Simulation summary

With RPBE//rev-vdW-DF2, we obtain for the reaction SiH3OC(CH3)(CHC(CH3)(O))* → SiH2OC(CH3)(CHC(CH3)(O))* + H* on Si-terminated NiSi2(111) (remark: not checked against measurements; a lower, chelated state may have been missed) a reaction energy with each species adsorbed separately of -0.49 eV.